Simulation summary

1. Al1 Sr2 Zn1 (R3m): r2SCAN, from the optical spectrum free-carrier plasma energy 3.46 eV
2. HfPtAu (P4/nmm): r2SCAN, harmonic r²SCAN maximum phonon frequency ω$_{max}$ 177 1/cm, DFT (r2SCAN) frequency of the lowest-lying period-doubling lattice mode (imaginary taken as negative) 37 1/cm, r2SCAN ratio of the top to the bottom of the first phonon gap (1 if gapless) 1, one-dimensional root-mean-square displacement of platinum at 0 K from r2SCAN 0.03187 Å, Pt-sublattice mean force constant at the r2SCAN level 122 N/m, one-dimensional root-mean-square displacement of platinum at 298 K from r2SCAN 0.078 Å
3. Sr2Pd4Sn3 (P-62m): r²SCAN net spin moment 0.0 μB per atom
4. alpha-CaAlF$_{5}$ (C2/c): DD-RSH-CAM theoretical band-gap energy 14.4 eV